DFT results

* Si(100)-(2×1), with one H on each dimer atom, band of the twist of CH2 bonded to C and N (mixed with the rock of CH3 bonded to C; wag of CH2 bonded to C and N; 6 modes per cell) at the reacting site after the step Si-H* + Hf(NEt2)4 → Si-Hf(NEt2)3* + HNEt2, 1.2 nm² cell: PBEsol (remark: not checked against measurements; the product may have lower forms) infrared intensity (per cell, field normal to the surface) 19 km/mol
* Si2Ti (Cmcm, #63), ruthenium diffusion via vacancies, on the Ti site, paired with a V_Ti, axes a < c < b: RPBE on r2SCAN geometries (remark: the same calculation in r2SCAN missed its lab check; an upper bound) activation energy of diffusion at a fixed vacancy concentration 3.91 eV